Simulation summary

According to r²SCAN+rVV10, a shorted capacitor of tetragonal (P4mm) PbTiO3 (001) between Pt(001) electrodes (16 cation planes thick, ending in TiO2 below and PbO above, fcc Pt strained to fit the film, abrupt single-domain model, polarized away from the top interface) (remark: not checked against measurements) has a relative change in out-of-plane lattice spacing from bulk to film center at the same in-plane lattice of -2.1 % and a mean out-of-plane polar cation–anion displacement δz in the bulk crystal of 0.41 Å.

At the r²SCAN+rVV10 level, a shorted capacitor of tetragonal (P4mm) PbTiO3 (001) between RuO2-ended SrRuO3(001) electrodes (17 cation planes thick, ending in PbO, cubic perovskite SrRuO3 strained to fit the film, abrupt single-domain model, with Ba in place of all the outermost cations at its top interface, polarized toward the top interface) (remark: not checked against measurements) shows a relative change in out-of-plane lattice spacing from bulk to film center at the same in-plane lattice of -4.0 % and a mean out-of-plane polar cation–anion displacement δz in the bulk crystal of 0.41 Å.